Formula  Symmetry  System  Functional  Calculated smallest direct gap [eV]
Mg3ZnO4  R-3m  -  DFT (PBE)  3.661
GeSiO4  C2  +1.5% biaxial strain in the (001) plane  HSE06@PBE  6.177